Compound, Symmetry, Method, Result, observed
LaCuOS(001) covered by SrMoO4(001), -, r2SCAN+rVV10 with HSE06 band edges, valence offset (film less substrate) -3.54 eV; conduction offset (film less substrate) -1.22 eV, -
film of BaBr2(001) on CuGaS2(101), -, r2SCAN+rVV10, work of separation 0.361 J/m²; shortest distance across 2.50 Å; interface dipole -1.03 eV, -
GaAs/AlAs heterojunction on GaAs0.7P0.3(110), -, HSE06 + SOC, electron barrier from the first layer into the second -0.154 eV; hole barrier from the first layer into the second 0.586 eV; computed first layer's gap 1.39 eV; computed second layer's gap 1.82 eV, "the interface of GaAs with AlAs: conduction band offset = 0.29 eV (AlAs's edge is the higher, 300 K), valence band offset = 0.5 eV (in size, film, approximate value, MBE grown)"
P63/mmc Nb2GaC(0001) on P63/m Ca5P3O12F(0001), -, r2SCAN+rVV10, shortest distance across 1.99 Å; interface dipole 1.53 eV, -
film of Bi2Ti4O11(100) on NaH(100), -, r2SCAN+rVV10, work of separation 0.299 J/m²; shortest distance across 2.05 Å; interface dipole 0.461 eV, -
(10-10)-oriented TiP surface, P63/mmc, r²SCAN, work function 4.4 eV, -
Fm-3m Al(100) on Pm-3m SrZrO3(100), -, r2SCAN+rVV10, shortest distance across 1.82 Å; interface dipole 3.88 eV, -
Fm-3m Ag(100) on Pa-3 PtP2(100), -, r2SCAN+rVV10, shortest distance across 2.49 Å; interface dipole -1.13 eV, -